ordered Sc₀.₈In₀.₂N (space group I4/m) by MACE-MPA-0 (machine-learned potential) -> Voigt–Reuss–Hill shear modulus 139.1 GPa, VRH Young's modulus 333.3 GPa, elastic tensor component C11 356.3 GPa, elastic tensor component C12 94.59 GPa, elastic tensor component C13 101.3 GPa, elastic tensor component C33 349.0 GPa
Ba2Pt2Pd2P3 (space group I-4m2) by PET-MAD-S 1.6 (machine-learned potential) -> Voigt–Reuss–Hill shear modulus 42.58 GPa, VRH Young's modulus 112.2 GPa, elastic tensor component C11 160.2 GPa, elastic tensor component C12 71.74 GPa, elastic tensor component C13 74.85 GPa, elastic tensor component C33 162.4 GPa
Na₂InAlS₄ (space group I-4), at the lattice parameters of Na₂InAlSe₄ by PBEsol -> Voigt–Reuss–Hill shear modulus 13.04 GPa, VRH Young's modulus 31.33 GPa, elastic tensor component C11 42.36 GPa, elastic tensor component C12 3.64 GPa, elastic tensor component C13 12.97 GPa
Hf6Bi2As (space group P-62m) by PET-OMat-S (machine-learned potential) -> Voigt–Reuss–Hill shear modulus 27.44 GPa, VRH Young's modulus 75.75 GPa, elastic tensor component C11 129.8 GPa, elastic tensor component C12 99.05 GPa, elastic tensor component C13 93.48 GPa, elastic tensor component C33 118.5 GPa
ordered Si₀.₅Sn₀.₅ (space group P6₃mc) by LDA -> Voigt–Reuss–Hill shear modulus 43.44 GPa, VRH Young's modulus 106.9 GPa, elastic tensor component C11 131.1 GPa, elastic tensor component C12 39.16 GPa, elastic tensor component C13 26.33 GPa, elastic tensor component C33 150.2 GPa
MgLaAu2Zn2 (space group C2/m) by SevenNet-l3i5 (machine-learned potential) -> Voigt–Reuss–Hill shear modulus 15.18 GPa, VRH Young's modulus 42.66 GPa, ν (Hill average) 0.405
Zn₃Hg₂SeTe₄ (space group R3m) by SevenNet-0 (machine-learned potential) -> Voigt–Reuss–Hill shear modulus 12.02 GPa, VRH Young's modulus 32.76 GPa, elastic tensor component C11 56.36 GPa, elastic tensor component C12 30.71 GPa, elastic tensor component C13 29.07 GPa, elastic tensor component C33 67.50 GPa
LaHfP₂ (space group R-3m) by PET-MAD-S 1.6 (machine-learned potential) -> Voigt–Reuss–Hill shear modulus 65.32 GPa, VRH Young's modulus 160.4 GPa, elastic tensor component C11 174.0 GPa, elastic tensor component C12 43.20 GPa, elastic tensor component C13 70.59 GPa, elastic tensor component C33 168.7 GPa